formula & symmetry & method & calculated E$_{g}$ [eV] \\
\hline
Cu$_{4}$S$_{3}$Cl & Pmn2$_{1}$, no. 31 & HSE06 & 0.00 \\
monoclinic Cs2KYBr6 & P21/c, No. 14 & HSE06 & 5.75 \\